Computed values

Compound & Symmetry & Method & Result \\
\hline
CsRbFe2Br8 & P-1 & r²SCAN+U+rVV10 & average Bader volume of Cs 39.0 Å3; average Bader volume of Rb 29.6 Å3; average Bader volume of Fe 12.2 Å3; average Bader volume of Br 40.8 Å3 \\
Sm2(Se2O5)2(SeO3) & P21/c & r²SCAN+rVV10 & average Bader volume of Sm 14.9 Å3; average Bader volume of Se 15.2 Å3; average Bader volume of O 14.5 Å3 \\
Y5Zr & Cm & r2SCAN meta-GGA & average Bader volume of Y 28.0 Å3; average Bader volume of Zr 47.9 Å3 \\
MgAu2Al2 & Pmmn & r2SCAN meta-GGA & average Bader volume of Mg 5.7 Å3; average Bader volume of Au 32.9 Å3; average Bader volume of Al 9.3 Å3 \\
Mg4Pd3In8 & P-4m2 & r2SCAN meta-GGA & average Bader volume of Mg 7.2 Å3; average Bader volume of Pd 25.6 Å3; average Bader volume of In 27.3 Å3 \\
Hf2Rh3Al9 & C2/c & r2SCAN meta-GGA & average Bader volume of Hf 16.0 Å3; average Bader volume of Rh 33.5 Å3; average Bader volume of Al 9.4 Å3 \\
Hf4IrSi & P4/mcc & r2SCAN meta-GGA & average Bader volume of Hf 17.4 Å3; average Bader volume of Ir 23.9 Å3; average Bader volume of Si 21.8 Å3 \\
NaLaScSbO6 & Pc & r2SCAN meta-GGA & average Bader volume of Na 8.4 Å3; average Bader volume of La 17.8 Å3; average Bader volume of Sc 8.2 Å3; average Bader volume of Sb 8.7 Å3; average Bader volume of O 13.8 Å3 \\
Rb6GaAs3 & P21/m & r²SCAN+rVV10 & average Bader volume of Rb 29.3 Å3; average Bader volume of Ga 21.8 Å3; average Bader volume of As 46.6 Å3 \\
Cu2Cr3NbS8 & Pmna & r2SCAN meta-GGA & average Bader volume of Cu 13.4 Å3; average Bader volume of Cr 9.7 Å3; average Bader volume of Nb 11.9 Å3; average Bader volume of S 22.2 Å3 \\
MnRh3In2 & P-3m1 & r2SCAN meta-GGA & average Bader volume of Mn 11.1 Å3; average Bader volume of Rh 17.9 Å3; average Bader volume of In 14.6 Å3 \\
Zr2PtZn & Amm2 & r2SCAN meta-GGA & average Bader volume of Zr 15.2 Å3; average Bader volume of Pt 26.0 Å3; average Bader volume of Zn 19.4 Å3 \\
Sr3YbI8 & Cm & r²SCAN+rVV10 & average Bader volume of Sr 20.9 Å3; average Bader volume of Yb 18.7 Å3; average Bader volume of I 51.2 Å3 \\
FeTi4(PO4)6 & P-1 & r²SCAN+U & average Bader volume of Fe 11.2 Å3; average Bader volume of Ti 6.8 Å3; average Bader volume of P 2.8 Å3; average Bader volume of O 15.7 Å3 \\
LaMg3Si2 & C2/m & r2SCAN meta-GGA & average Bader volume of La 25.2 Å3; average Bader volume of Mg 7.7 Å3; average Bader volume of Si 41.6 Å3 \\
Ca7Sn6 & Pnma & r2SCAN meta-GGA & average Bader volume of Ca 16.2 Å3; average Bader volume of Sn 47.5 Å3 \\